Q: What does r2SCAN+U give for a (0001)-oriented wurtzite manganese(II) oxide surface (P6_3mc, No. 186) (remark: may be polar)?
A: The surface energy σ is 1.44 J/m².